{"formula": "Sc2AsS", "sg": "R-3m", "case": "S self-interstitial", "xc": "r²SCAN", "binding energy of one added S atom [eV]": -1.77, "volume that one added S atom takes up [Å³]": 36.7, "change of the cell's net moment with one S atom added [μB]": 0.00}
{"formula": "Zr3GeN2", "sg": "P63/mmc", "case": "interstitial S", "xc": "r²SCAN", "remark": "with one Ge atom pushed out of its site, with the framework broken", "binding energy of one added S atom [eV]": -0.56}
{"formula": "Sr5La5CuNi4O20", "sg": "P1", "case": "interstitial S", "xc": "r²SCAN", "binding energy of one added S atom [eV]": -2.03, "volume that one added S atom takes up [Å³]": 38.6, "change of the cell's net moment with one S atom added [μB]": 4}
{"formula": "Sr4Pd5Zn3", "sg": "P-6m2", "case": "interstitial S", "xc": "r²SCAN", "remark": "with one Zn atom pushed out of its site, with the framework broken", "binding energy of one added S atom [eV]": 1.52}
{"formula": "TaW7", "sg": "Im-3m", "case": "interstitial S", "xc": "r²SCAN", "remark": "sensitive to the k-mesh", "binding energy of one added S atom [eV]": -4.86}
{"formula": "Nb3C", "sg": "Pmmn", "case": "interstitial S", "xc": "r²SCAN", "binding energy of one added S atom [eV]": -0.58, "volume that one added S atom takes up [Å³]": 16.9, "change of the cell's net moment with one S atom added [μB]": 0.00}
{"formula": "akimotoite (MgSiO3)", "sg": "R-3", "case": "interstitial S", "xc": "r²SCAN", "binding energy of one added S atom [eV]": -7.27, "volume that one added S atom takes up [Å³]": 27.1, "change of the cell's net moment with one S atom added [μB]": 0.00}
{"formula": "Pt3Cu", "sg": "Cmmm", "case": "interstitial S", "xc": "r²SCAN", "binding energy of one added S atom [eV]": -2.14, "volume that one added S atom takes up [Å³]": 15.8, "change of the cell's net moment with one S atom added [μB]": 0.00}
{"formula": "Y2Zr2N3", "sg": "C2/m", "case": "interstitial S", "xc": "r²SCAN", "binding energy of one added S atom [eV]": 2.63, "volume that one added S atom takes up [Å³]": 8.3, "change of the cell's net moment with one S atom added [μB]": 0.00}
{"formula": "Gd3Y13O24", "sg": "P1", "case": "interstitial S", "xc": "r²SCAN", "binding energy of one added S atom [eV]": -2.94, "volume that one added S atom takes up [Å³]": 17.8, "change of the cell's net moment with one S atom added [μB]": 0.00}
{"formula": "MAX-phase V2GaC", "case": "interstitial S", "xc": "r²SCAN", "binding energy of one added S atom [eV]": -2.61, "volume that one added S atom takes up [Å³]": 19.6, "change of the cell's net moment with one S atom added [μB]": 0.00}
{"formula": "Ti6N", "sg": "P-31m", "case": "interstitial S", "xc": "r²SCAN", "binding energy of one added S atom [eV]": 2.33, "volume that one added S atom takes up [Å³]": 16.5, "change of the cell's net moment with one S atom added [μB]": 0.00}
{"formula": "Sc5SiS4", "sg": "I4/m", "case": "interstitial S", "xc": "r²SCAN", "remark": "with the framework broken", "binding energy of one added S atom [eV]": -1.89}
{"formula": "UZrC2", "sg": "R-3m", "case": "interstitial S", "xc": "r²SCAN", "remark": "with one C atom pushed out of its site, with the framework broken", "binding energy of one added S atom [eV]": 0.00}
{"formula": "half-Heusler NiZnSb", "case": "interstitial S", "xc": "r²SCAN", "remark": "with the framework broken", "binding energy of one added S atom [eV]": -2.00}
{"formula": "Hf4CN3", "sg": "R-3m", "case": "interstitial S", "xc": "r²SCAN", "remark": "with one N atom pushed out of its site, with the framework broken", "binding energy of one added S atom [eV]": -4.78}
{"formula": "Ba3Nb16O23", "sg": "Cmmm", "case": "interstitial S", "xc": "r²SCAN", "binding energy of one added S atom [eV]": -2.44, "volume that one added S atom takes up [Å³]": 17.5, "change of the cell's net moment with one S atom added [μB]": 0.91}
{"formula": "BaSiO3", "sg": "P212121", "case": "interstitial S", "xc": "r²SCAN", "binding energy of one added S atom [eV]": -2.13, "volume that one added S atom takes up [Å³]": 28.4, "change of the cell's net moment with one S atom added [μB]": 0.00}
{"formula": "ordered In0.875Al0.125P", "sg": "F-43m", "case": "interstitial S", "xc": "r2SCAN+rVV10", "binding energy of one added S atom [eV]": -0.65, "volume that one added S atom takes up [Å³]": 21.5, "change of the cell's net moment with one S atom added [μB]": 0.00}
{"formula": "Ca2Ga3", "sg": "Fdd2", "case": "interstitial S", "xc": "r²SCAN", "remark": "sensitive to the k-mesh, with the framework broken", "binding energy of one added S atom [eV]": 1.36}
{"formula": "Ta5Rh", "sg": "C2/m", "case": "interstitial S", "xc": "r²SCAN", "binding energy of one added S atom [eV]": -0.94, "volume that one added S atom takes up [Å³]": 19.0, "change of the cell's net moment with one S atom added [μB]": 0.00}
{"formula": "CoNi2", "sg": "Immm", "case": "interstitial S", "xc": "r²SCAN", "binding energy of one added S atom [eV]": -2.24, "volume that one added S atom takes up [Å³]": 17.8, "change of the cell's net moment with one S atom added [μB]": -1.55}
{"formula": "Zr3PbO", "sg": "Cmcm", "case": "interstitial S", "xc": "r²SCAN", "remark": "with one O atom pushed out of its site, with the framework broken", "binding energy of one added S atom [eV]": 1.58}
{"formula": "ordered InAs0.5P0.5", "sg": "P-4m2", "case": "interstitial S", "xc": "r²SCAN", "binding energy of one added S atom [eV]": -1.02, "volume that one added S atom takes up [Å³]": 23.3, "change of the cell's net moment with one S atom added [μB]": 0.00}
{"formula": "ordered Hf0.75Zr0.25N", "sg": "P63/mmc", "case": "interstitial S", "xc": "r²SCAN", "remark": "with one N atom pushed out of its site, with the framework broken", "binding energy of one added S atom [eV]": -4.71}
{"formula": "C49 HfSi2", "case": "interstitial S", "xc": "r²SCAN", "remark": "with one Si atom pushed out of its site, with the framework broken", "binding energy of one added S atom [eV]": -3.69}
{"formula": "SrLaGa4", "sg": "P6/mmm", "case": "interstitial S", "xc": "r²SCAN", "binding energy of one added S atom [eV]": 1.17, "volume that one added S atom takes up [Å³]": 18.4, "change of the cell's net moment with one S atom added [μB]": 0.00}
{"formula": "ordered Cd0.5Zn0.5Te", "sg": "P-4m2", "case": "interstitial S", "xc": "r2SCAN+rVV10", "binding energy of one added S atom [eV]": -0.88, "volume that one added S atom takes up [Å³]": 20.4, "change of the cell's net moment with one S atom added [μB]": 0.00}
{"formula": "hexagonal SrAl2O4", "sg": "P63", "case": "interstitial S", "xc": "r²SCAN", "binding energy of one added S atom [eV]": -2.16, "volume that one added S atom takes up [Å³]": 3.3, "change of the cell's net moment with one S atom added [μB]": 0.00}
{"formula": "Ni9GaB8", "sg": "Cmcm", "case": "interstitial S", "xc": "r²SCAN", "binding energy of one added S atom [eV]": -3.84, "volume that one added S atom takes up [Å³]": 17.4, "change of the cell's net moment with one S atom added [μB]": 0.00}
{"formula": "ZrTi4N", "sg": "C2/c", "case": "interstitial S", "xc": "r²SCAN", "binding energy of one added S atom [eV]": 2.44, "volume that one added S atom takes up [Å³]": 15.1, "change of the cell's net moment with one S atom added [μB]": 0.00}
{"formula": "Sc2ZrN3", "sg": "Immm", "case": "interstitial S", "xc": "r²SCAN", "remark": "with one N atom pushed out of its site, with the framework broken", "binding energy of one added S atom [eV]": -5.14}